Task: estimate the rev-vdW-DF2//r2SCAN+rVV10 result for the reaction [C4H9S]* + Ru(tmm)(CO)3 → [C4H9S]Ru(tmm)(CO)2* + CO (Ru(tmm)(CO)3 = tricarbonyl(trimethylenemethane)ruthenium) at a full inhibitor layer of butanethiol (bound by BuSH → C4H9S* + ½ H2; 6.1 per nm²) on W (110), bare (simulation cell cross-section 1.48 nm²) (remark: not checked against measurements; from a constrained structure, not a true saddle).
Answer: E_TS − E(separated reactants) 8.57 eV and reaction barrier from the adsorbed state 8.83 eV

Q: What does ωB97M-V//r2SCAN+rVV10 give for the reaction [C4H12NSi]* + Mo(MeCp)(CO)2(NO) → [C4H12NSi]Mo(MeCp)(CO)(NO)* + CO (Mo(MeCp)(CO)2(NO) = dicarbonyl(methylcyclopentadienyl)(nitrosyl)molybdenum) at a full inhibitor layer of bis(dimethylamino)dimethylsilane (bound by SiMe2(NMe2)2 + H* → SiC4H12N* + C2H7N; 2.1 per nm²), less one molecule per cell, on a-SiO2 slab with 4.1 surface OH per nm² (simulation cell cross-section 1.45 nm²) (remark: not checked against measurements; an unconfirmed saddle; one patch of a glass that a learned potential made; the reference layer relaxed to a lower form; the slab has a lower form)?
A: The E_TS − E(separated reactants) is 1.30 eV and the reaction barrier from the adsorbed state is 2.18 eV.

Task: estimate the r2SCAN+rVV10 result for the reaction F* + MoO2Cl2 → MoO2FCl2* (bound by one of its O in the place of that F) on a-HfO2 with 6.7 F/nm² (simulation cell cross-section 1.19 nm²) (remark: this method missed its lab check on barriers; a lower path may exist; one patch of a glass that a learned potential made; the slab has a lower form).
Answer: E_TS − E(separated reactants) -0.35 eV

Q: What does optB88-vdW//r2SCAN+rVV10 give for the reaction Ru(tmm)(CO)3 → Ru(tmm)(CO)3* (between the inhibitors; Ru(tmm)(CO)3 = tricarbonyl(trimethylenemethane)ruthenium) at a full inhibitor layer of FC6H4NH2 (bound by FC6H4NH2 → C6H5NF* + ½ H2; 2.5 per nm²), less one molecule per cell, on Ru (0001), bare (simulation cell cross-section 1.57 nm²) (remark: not checked against measurements; the top may be a constrained point on the way into the layer)?
A: The E_TS − E(separated reactants) is -0.09 eV and the reaction barrier from the adsorbed state is 0.17 eV.

Task: estimate the r2SCAN+rVV10 result for the reaction CoCp(CO)2 → Co(C5H5)(CO)* + CO* (CoCp(CO)2 = dicarbonyl(cyclopentadienyl)cobalt) at a full inhibitor layer of butanethiol (bound by BuSH → C4H9S* + ½ H2; 6.1 per nm²), less one molecule per cell, on Cu (111), bare (simulation cell cross-section 1.48 nm²) (remark: not checked against measurements; the top may be a constrained point on the way into the layer).
Answer: E_TS − E(separated reactants) 0.93 eV, reaction barrier from the adsorbed state 1.43 eV and shift of the transition-state energy by the inhibitor, inhibited less uninhibited surface, each at its best site 2.00 eV

Task: estimate the rev-vdW-DF2//r2SCAN+rVV10 result for the reaction O-[C4H12NSi]* + MoCl5 → O-MoCl4* + [C4H12NSi]Cl at a full inhibitor layer of bis(dimethylamino)dimethylsilane (bound by SiMe2(NMe2)2 + H* → SiC4H12N* + C2H7N; 2.0 per nm²) on β-Si3N4(0001) with 6.0 OH and 6.0 NH per nm² (1.50 nm² cell) (remark: not checked against measurements; an unconfirmed saddle; the slab has a lower form).
Answer: E_TS − E(separated reactants) 3.14 eV and reaction barrier from the adsorbed state 3.74 eV

Q: What does r2SCAN+rVV10 give for the reaction Si2Cl6 → SiCl3* + SiCl3* at a full inhibitor layer of butanethiol (bound by BuSH → C4H9S* + ½ H2; 5.6 per nm²) on bare TiN(100) (1.78 nm² cell) (remark: not checked against measurements; from a constrained structure, not a true saddle; the inhibitors move aside, over an unknown barrier; the reference layer relaxed to a lower form)?
A: The E_TS − E(separated reactants) is 5.87 eV, the reaction barrier from the adsorbed state is 6.24 eV and the shift of the transition-state energy by the inhibitor, inhibited less uninhibited surface, each at its best site is 8.36 eV.

Q: What does RPBE//r2SCAN+rVV10 give for the reaction Ru(PhEt)(Et-chd) → Ru(PhEt)* + Et-chd* (with further changes of bonds; Ru(PhEt)(Et-chd) = (1-ethyl-1,4-cyclohexadiene)(ethylbenzene)ruthenium) on clean C54-TiSi2(001) (simulation cell cross-section 1.57 nm²) (remark: r2SCAN+rVV10 missed its lab check on barriers; a higher saddle may lie on the way; crowded by its periodic images; other bonds change too; the saddle may be that of another motion; the slab has a lower form)?
A: The E_TS − E(separated reactants) is 0.14 eV.

Q: What does ωB97M-V//r2SCAN+rVV10 give for the reaction O-[C6H12BO2]* + MoO2Cl2 → O-MoO2Cl* + [C6H12BO2]Cl at a full inhibitor layer of pinacolborane (bound by HBpin + H* → BC6H12O2* + H2; 2.7 per nm²) on a-Al2O3 slab with 7.2 surface OH per nm² (simulation cell cross-section 1.11 nm²) (remark: not checked against measurements; an unconfirmed saddle; one patch of a glass that a learned potential made; the slab has a lower form)?
A: The E_TS − E(separated reactants) is 0.14 eV and the reaction barrier from the adsorbed state is 0.81 eV.

Q: What does optB88-vdW//r2SCAN+rVV10 give for the reaction MoOF3* + H2 → MoHF3(OH)* on AlN(0001) with 0.75 ML NH2 and 0.25 ML NH3 on the surface Al atoms, after the reaction N-H* + MoOF4 → N-MoOF3* + HF (simulation cell cross-section 1.00 nm²) (remark: not checked against measurements; the polar slab has an unscreened field; the precursor's own reaction is doubtful; the reference surface relaxed to a lower form)?
A: The E_TS − E(separated reactants) is 1.78 eV and the final-state energy with products adsorbed, relative to reactants at infinite separation is 0.92 eV.

Task: estimate the r2SCAN+rVV10 result for the reaction MoO2Cl2 → MoOCl2* + O* at a full inhibitor layer of (dimethylamino)dimethyl(octyl)silane (bound by SiMe2(nOct)(NMe2) → SiC12H28N* + ½ H2; 2.6 per nm²) on Mo (110), bare (simulation cell cross-section 1.54 nm²) (remark: not checked against measurements; the top may be a constrained point on the way into the layer).
Answer: E_TS − E(separated reactants) -0.64 eV and shift of the transition-state energy by the inhibitor, inhibited less uninhibited surface, each at its best site 4.52 eV

Q: What does r2SCAN+rVV10 give for the reaction O-[C3H9Si]* + MoCl5 → O-MoCl4* + [C3H9Si]Cl at a full inhibitor layer of (dimethylamino)trimethylsilane (bound by SiMe3(NMe2) + H* → SiC3H9* + C2H7N; 3.4 per nm²) on (OH + H)/Si(100)-(2×1) (1 OH and 1 H per dimer, all OH on the same side of the row) (simulation cell cross-section 1.18 nm²) (remark: not checked against measurements; an electron may have moved between the precursor and the surface; from a constrained structure, not a true saddle)?
A: The E_TS − E(separated reactants) is 3.83 eV and the reaction barrier from the adsorbed state is 4.50 eV.